formula  case  method  remark  result
the reaction Ru(Me-amd)2(CO)2(g) + SiH3N(CH3)2(g) → RuSi(s) + 2 CH3NCCH2(g) + CH3NCH2(g) + 2 HCN(g) + 2 CO(g) + 5 H2(g)  Me-amd: N,N'-dimethylacetamidinate  ωB97M(2) with measured sublimation enthalpies and rev-vdW-DF2's formation energy of the solid  the same calculation in ωB97M-V missed its lab check  enthalpy of reaction at 298 K 7.57 eV
reaction HF + GeHF(SiH3)2 → GeHF2(SiH3) + SiH4 in aqueous solution  1 molar in pure water, molecules treated as undissociated, explicit solvent omitted  PBE0-D3(BJ)/SMD//B3LYP-D4  checked against only a few measurements; the continuum hydrates HF too weakly  ΔG_rxn at 25 °C -41.0 kJ mol⁻¹
amorphous Si3N4 with F and NH surface densities of 4.3 and 4.3 nm⁻², respectively  etch step (*N)SiF3 + HCl(g) → *NH + SiClF3(g) (HCl breaking the last Si-N back bond; once the site has reacted with 2 HF), Si center with bond distances of 1.57, 1.57 and 1.58 Å to F and 1.68 Å to N before reaction, 1.68 Å bond cleaved, 1.16 nm² simulation cell  r2SCAN+rVV10  this method missed its lab check on barriers; its edge-sharing tetrahedra may be unusually reactive; one patch of a glass that a learned potential made; one site of one small amorphous model; the reference surface relaxed to a lower form; the surface is metastable, as it has a lower form  intrinsic activation barrier (referenced to the adsorbed reactants) 0.95 eV; ΔE‡ measured from the separated reactants 0.60 eV; backward barrier from the surface-bound products 0.82 eV
gas-phase dissociative electron attachment e⁻ + LaCp → La⁻ + Cp  -  B2GP-PLYP-D3(BJ)//ωB97X-D3(BJ)  not checked against measurements; a ground state's spin is unsure; an atom's spin-orbit lowering may be too small  thermochemical onset at 0 K 4.00 eV
NH2 neutral loss (InH(NH2)2⁻ → InH(NH2)⁻, gas phase)  -  ωB97M-V//ωB97X-D3(BJ)  not checked against measurements; a structure keeps a stray imaginary mode  0 K dissociation energy 1.96 eV
hydroxylated α-cristobalite SiO2(101) (single silanols, 4.9 OH/nm²)  C atom (in C4H10AlO4; bonded to 3 H and C; one of 2 alike) of the adsorbed product of the step O-AlMe(OiPr)* + O3 → O-Al(OiPr)(CH2-OOOH)* (earlier: AlMe2(OiPr) monomer binds at O-H and loses Me as CH4), areal coverage of 0.61 per square nanometer  r2SCAN ΔSCF on r2SCAN+rVV10 geometries  its lab check passed, but had no case like this; the product may have lower forms  C 1s XPS binding energy referred to the vacuum level of the surface before adsorption and calibrated to a single measured peak 289.97 eV
AlH(CH3)F adsorbate on the Al/Rh-terminated RhAl(110) facet  -  detailed balance with unit sticking on optB88-vdW//rev-vdW-DF2  the same calculation in rev-vdW-DF2 missed its lab check on binding energies  lg(k_des/s⁻¹) at T = 200 °C -10.1; lg(k_des/s⁻¹) at T = 300 °C -5.3; lg(k_des/s⁻¹) at T = 400 °C -2.0
a 3-atom Rh cluster on Si(100)-(2×1), with one NH2 and one H on each dimer, and every NH2 on the same side of the row  lowest form found, including any reaction with the surface  rev-vdW-DF2  the same calculation in r2SCAN+rVV10 missed its lab check; may include a change of the surface itself; an atom lies within the surface; it reacts with the surface, and a lower structure may well be missing  per-atom energy with the bulk metal as zero 0.35 eV; cohesive energy per atom of the adsorbed cluster, including its bonding to the surface, vs. free atoms (positive = bound) 5.76 eV